{"formula": "non-crystalline Si₂N₂O with surface densities of 1.7 NH₂, 3.4 OH and 3.4 NH per nm², after adsorbing 0.8 HF per nm²", "case": "removal of one surface atom as H2O(g), 1.18 nm² supercell", "xc": "r2SCAN+rVV10", "remark": "not checked against measurements; a rebuilt layer, which a real surface needn't reach; an upper bound; one patch of a glass that a learned potential made; the starting surface has a lower form", "energy cost of removal at the easiest site found, with any ligands abstracted from the surface [eV]": 3.72}
{"formula": "monoclinic hafnium oxide", "case": "Ti atom occupying a Hf lattice site neighboring a C atom occupying an O lattice site, charge +1, spin 1/2, on the O site with 3 Hf at a mean 2.08 Å, about C1 symmetry, nucleus: O with 2 Hf at 2.01 to 2.02 Å and 1 Ti at 2.23 Å, 2.59 Å from the atom with the most spin", "xc": "DD-PBE0 on HSE06 geometries", "remark": "this charge is never the stable one; the sign means little, as η is near 1", "¹⁷O quadrupole coupling constant [MHz]": 0.68}
{"formula": "vacancy-compensated Al-doped Pca2₁ Hf₀.₅Zr₀.₅O₂, Al on 12.5% of cation sites and vacancies on 3.12% of O sites", "case": "epitaxially strained to the (001) plane of the polar phase at -2% biaxial strain, in its own lowest-energy orientation, single Hf₁₄Zr₁₄Al₄O₆₂ SQS", "xc": "r2SCAN+rVV10", "cell volume divided by the number of cation sites [Å3]": 32.78, "(σ_xx + σ_yy)/2 with z along the plane normal, tensile positive [GPa]": -0.1}
{"formula": "fully strained Si₀.₅Ge₀.₅ epilayer on (001)-oriented silicon", "case": "Ge atom (bonded to 4 Si at 2.38 to 2.40 Å; 3.9 Å from the defect's centre; 0.7 Å into the Si0.5Ge0.5 from the interface) at a Si vacancy (charge 0; 2.0 Å into the Si from the interface) in a stack", "xc": "r2SCAN ΔSCF on HSE06 geometries", "remark": "atoms' shifts narrowly missed their lab check; one small model of the interface", "Ge 2p binding energy minus its average over interior sites of the Si₀.₅Ge₀.₅ without the defect [eV]": -0.10}